Calculated properties

| Crystal | Case | Method | Remark | Result |
|---|---|---|---|---|
| reaction Ru(PhEt)(chd)* → Ru(PhEt)* + chd* on Ru(10-15) | PhEt: ethylbenzene, chd: 1,3-cyclohexadiene | harmonic transition-state theory on r²SCAN+rVV10//rev-vdW-DF2 | the same calculation in rev-vdW-DF2 missed its lab check on barriers; a bond is so stretched that an adsorbate may be little more than its pieces | log₁₀ of the forward rate constant kf (s⁻¹) at 200 °C 8.0; log₁₀ of the forward rate constant kf (s⁻¹) at 300 °C 8.9; log₁₀ of the forward rate constant kf (s⁻¹) at 400 °C 9.6 |
| surface reaction RhCl(PF3)2_ads → Rh(PF3)2_ads + Cl_ads on Rh(111) with 6.4 × 10¹⁴ cm⁻² of preadsorbed Cl | slab area 1.57 × 10⁻¹⁴ cm² per cell | harmonic transition-state theory on r²SCAN+rVV10//rev-vdW-DF2 | the same calculation in rev-vdW-DF2 missed its lab check on clean surfaces' barriers; the slab's lower magnetic state isn't used; may be too fast, as any rise to the separated fragments isn't counted | log₁₀ of the forward rate constant kf (s⁻¹) at 200 °C 8.0; log₁₀ of the forward rate constant kf (s⁻¹) at 300 °C 8.8; log₁₀ of the forward rate constant kf (s⁻¹) at 400 °C 9.5 |
| the reaction Mo(N(CH3)2)4* + H* → Mo(N(CH3)2)3* + HN(CH3)2* on Si-terminated tetragonal MoSi2(112) | - | harmonic transition-state theory on optB88-vdW//rev-vdW-DF2 | the same calculation in rev-vdW-DF2 missed its lab check on barriers; the path may rise further; only an estimate, as no saddle converged | base-10 logarithm of the per-site forward rate constant in s⁻¹ at 200 °C and unit coverages 2.1; base-10 logarithm of the per-site forward rate constant in s⁻¹ at 300 °C and unit coverages 3.6; base-10 logarithm of the per-site forward rate constant in s⁻¹ at 400 °C and unit coverages 4.6; common logarithm of the rate constant of the back reaction in s⁻¹ per site, at 300 °C and unit coverages -20.4 |
| the reaction TiBr4* + AlCl2* → AlBrCl2* + TiBr3* on Al-terminated Al3Ti(110) | - | harmonic transition-state theory on optB88-vdW//rev-vdW-DF2 | the same calculation in rev-vdW-DF2 missed its lab check on barriers; the program warned about an electronic state | base-10 logarithm of the per-site forward rate constant in s⁻¹ at 200 °C and unit coverages 9.8; base-10 logarithm of the per-site forward rate constant in s⁻¹ at 300 °C and unit coverages 10.2; base-10 logarithm of the per-site forward rate constant in s⁻¹ at 400 °C and unit coverages 10.5; common logarithm of the rate constant of the back reaction in s⁻¹ per site, at 300 °C and unit coverages 10.3 |